When a (110) film of PtAg (thickness ≈ 8 Å, indexed as {100} in the underlying cubic cell) is calculated with BEEF-vdW, the calculated Eg is 0.00 eV.
When PdTl2F6 (space group Fm-3m) is calculated with SevenNet-0 (machine-learned potential), the formation enthalpy is -1.60 eV per atom.
We ran PBEsol on Sr replacing K (Sr_{K}) (site 1 of 2) in dipotassium ditelluride (space group P6̄2m) (1 in every 18 substituted) (remark: doubtful) and found that its substitution energy E_sub is -1.92 eV.
When a neutral Ge vacancy (site 2 of 2) in Hf2Ge (space group P-62m) (27-atom cell) is calculated with r²SCAN, the near-Fermi-level density of states (DOS, window half-width ≈ 0.4 eV) is 0.552 states/eV per atom.